According to r2SCAN+rVV10, the reaction Ru(EtCp)(dmpd) → C14H19Ru* + H* (by C-H scission, on the surface's metal atoms; Ru(EtCp)(dmpd) = (2,4-dimethylpentadienyl)(ethylcyclopentadienyl)ruthenium) on bare TiN(100) (1.16 nm² cell) (remark: its electronic state is in doubt) has a QTAIM charge of the reacting Ti atom at the transition state of 1.86 e, a QTAIM charge of the reacting C atom at the transition state of -0.36 e and a QTAIM charge of the reacting H atom at the transition state of -0.18 e.